First-principles data

[LDA] molybdenum ditelluride (MoTe2), substitutional Re on the Mo site (ReMo) in a sheet, doped with 14.3% rhenium: vertical distance between the top and bottom atoms = 3.628 angstrom, average distance from the dopant site to its 6 nearest neighbors = 2.652 angstrom, per-atom area change ΔA/A0 = 0.123 %
[PBE] CsCl-type ZnLa, substitutional Li on the Zn site (LiZn), 1 out of 16: a-axis length = 3.770 angstrom, average distance from the dopant site to its 8 nearest neighbors = 3.334 angstrom, change in average atomic volume = 0.490 %